Calculated properties

We ran PBEsol on SrPtGa in P6_3/mmc and found that its near-Fermi-level density of states (DOS, window half-width ≈ 0.4 eV) is 0.562 states/eV per atom.
When Y2Ni2Si in C2/m is calculated with HSE06, the near-Fermi-level density of states (DOS, window half-width ≈ 0.4 eV) is 0.452 states/eV per atom.
We ran LDA on neutral antisite carbon on the nitrogen sublattice (CN) in C3N in Cmmm (32-site supercell) (remark: doubtful: differences from other cells or methods may come from unequal k-meshes, smearings or other settings) and found that its maximum site-projected spin moment is 0.000 μ_B.
When TiW2CrN2 in P4mm is calculated with GAM, the near-Fermi-level density of states (DOS, window half-width ≈ 0.2 eV) is 0.325 states/eV per atom.
We ran r2SCAN on Ba2MgP2 in Ibam and found that its unit-cell parameter a is 7.061 Å, its unit cell dimension b is 13.13 Å and its c-axis lattice parameter is 6.491 Å.
We ran HSEsol on a (1 0 0)-oriented MnNi4Ge surface in C2/m (3.7-Å-thick slab) and found that its spin polarisation in the vicinity of the Fermi level is -19.99 % and its maximum site-projected spin moment is 3.935 μ_B.
We ran HSE12s on a (1 0 0)-oriented MgGaAs surface in C2 (7.4-Å-thick slab) (remark: doubtful: it includes the strain energy of another functional's geometry) and found that its E_surf is 0.49 J/m2.
When CdHg4S2Se3 in Imm2 is calculated with r2SCAN, the enthalpy of formation is -0.34 eV atom⁻¹.